- the reaction MoOCl3* → MoOCl2* + Cl* on Mo(110) precovered with 7.1 CH3 per nm², 1.12 nm² cell: rev-vdW-DF2 (remark: the barrier may be too high, as the path starts above the reactants' lowest state; the saddle has no imaginary mode on a rigid slab; the layer rearranges into a higher form than its reference, and a lower one may exist; an earlier saddle may be higher) Mo-Cl separation at the saddle point for the dissociating bond 3.36 Å, q_Bader(ads) at the TS -1.74 e, zero-point energy correction to the forward activation energy -0.01 eV